With r²SCAN, we obtain for an O atom (bonded to 1 In and 3 Zn at 2.03 to 2.33 Å) in amorphous InGaZnO4 generated with a cooling rate of 3 K/ps (quenched sample no. 5, free of defects) (remark: such values missed their lab check; a learned potential made the glass) a ¹⁷O quadrupole coupling C_Q (eQV_zz/h) of -2.26 MHz and a quadrupolar asymmetry parameter η_Q of 0.84.